Calculated properties

At the PET-OMat-S (machine-learned potential) level, MoRuAl in I4mm shows a c44 of 145.6 GPa, a Poisson's ratio from the Hill-averaged bulk and shear moduli of 0.268, a polycrystalline longitudinal sound velocity of 6.523 km/s, a polycrystalline transverse sound velocity of 3.671 km/s and an elastic Debye temperature θD of 499.8 K.

According to HSE12s, the P_{Se} defect (next to 1 Ga and 3 Ni) in Ni5GaSe8 in I-4m2, tetragonal (1 in 16) has a N(E) within ~0.4 eV of EF of 0.351 states/eV per atom.

At the OFR2 level, CdPt2Ga in Fmmm, orthorhombic shows a N(E) within ~0.4 eV of EF of 0.291 states/eV per atom.

At the r2SCAN-L level, Ba4Sr4SiGe3 in P-43m, cubic (remark: doubtful: it includes the strain energy of another functional's geometry) shows an E_f of -0.53 eV/atom.

According to HSE06 hybrid DFT, the V_{Se}^0 defect in a sheet of Nb3Se2 (45-atom cell, Nb-rich) (remark: doubtful: it includes the strain energy of another functional's geometry) has a formation enthalpy of 0.88 eV.

According to OFR2, a neutral B interstitial in ZrTaC2 in R-3m (32-atom cell) has a N(E) within ~0.4 eV of EF of 0.278 states/eV per atom.

At the DFT-LDA level, TaMo2B2 in P4/mbm, tetragonal (remark: doubtful: it includes the strain energy of another functional's geometry) shows an E_f of -0.49 eV/atom.

According to vdW-DF-C09, the (110) facet of V4MoPt5 in P4/mmm, tetragonal (7.6 Å film) (remark: doubtful: it includes the strain energy of another functional's geometry) has an E_surf of 3.32 J/m2.